DFT results

With r2SCAN+rVV10, we obtain for one N2 molecule in normal-density SiO2 continuous random network generated by bond switching (static structure, most stable location in one simulation box, center-to-nearest-atom distance in undisturbed glass: 3.13 Å, shortest contact: N···O 3.05 Å) (remark: the glass is a bond-switching model) a highest harmonic vibrational wavenumber of the guest in the rigid glass of 2490 cm⁻¹, a guest harm. vib. freq. (2nd highest, glass fixed) of 110 cm⁻¹, a harmonic wavenumber ν̃ of the 3rd highest guest mode in a rigid glass matrix of 100 cm⁻¹, a harmonic vibrational frequency of the guest's 4th highest mode with the glass atoms frozen of 70 cm⁻¹, a harmonic vibrational frequency of the guest's 5th highest mode with the glass atoms frozen of 60 cm⁻¹ and a harmonic vibrational frequency of the guest's 6th highest mode with the glass atoms frozen of 50 cm⁻¹.

With r2SCAN+rVV10, we obtain for one CO2 molecule in OSG (SiCOH) with two methyl groups per three Si atoms (modeled as Si27C18O45H54) (at the transition state in the bottleneck of one simulation cell, centered 1.94 Å from the nearest atom of the unperturbed glass, shortest contact O···H 2.41 Å) (remark: the glass is a bond-switching model; what the saddle joins is unconfirmed; the top is approximate, as no saddle converged) a harmonic vibrational frequency of the guest's 7th highest mode with the glass atoms frozen of 70 cm⁻¹ and a harmonic vibrational frequency of the guest's 8th highest mode with the glass atoms frozen of 50 cm⁻¹.